monoclinic CsH<sub>6</sub>AsC<sub>2</sub>Se<sub>2</sub> (C2/c, no. 15), neutral arsenic vacancy defect (Vac<sub>As</sub>), 48-atom simulation cell by r2SCAN meta-GGA => total spin moment per cell 1 μ_B, maximum spin magnetic moment on a single atom 0.201 μ_B
monoclinic Ti<sub>3</sub>SiO<sub>8</sub> (Cm, no. 8), neutral titanium vacancy defect (Vac<sub>Ti</sub>) (5-fold site), 36-atom simulation cell by GGA-PBEsol => total spin moment per cell 2 μ_B, maximum spin magnetic moment on a single atom 1.046 μ_B
hexagonal W<sub>2</sub>MoSe<sub>2</sub>Te<sub>4</sub> (P-6m2, no. 187), niobium-on-molybdenum substitution (Nb<sub>Mo</sub>), on 1 of 4 sublattice sites by r2SCAN+rVV10 (remark: doubtful: the moment doesn't fit the electron count, so bands are partly filled on this k-mesh) => total spin moment per cell 0.773 μ_B, maximum spin magnetic moment on a single atom 0.086 μ_B
hexagonal ZnSe, germanium-on-selenium substitution (Ge<sub>Se</sub>), on 1 of 18 sublattice sites by GGA-PBEsol (remark: doubtful) => total spin moment per cell 0.250 μ_B, maximum spin magnetic moment on a single atom 0.051 μ_B